Calculated properties

## Na4HgP2 (sodium mercury phosphide) (space group R-3m, #166), substitutional silicon impurity at the phosphorus site, 1 of 8 replaced
DFT-r2SCAN results
substitution energy: 2.23 eV

## La2ScInO6 (lanthanum scandium indium oxide) (space group P2_1/c, #14)
DFT-PBEsol results
volume: 13.5 Å³/atom

## HfTiS2Se2 (space group P3m1, #156), substitutional bismuth impurity at the selenium site (next to 3 Hf), 1 of 8 replaced
r²SCAN+D3(BJ) results
lattice constant a: 3.555 Å
lattice constant c: 12.19 Å
mean distance from the doped site to its 3 nearest neighbours: 3.077 Å
change in volume per atom: 0.355 %

## Pb2SSe(110) surface (space group P4/mmm, #123), 12.0 Å thin film
PW91 results
electron affinity: 3.45 eV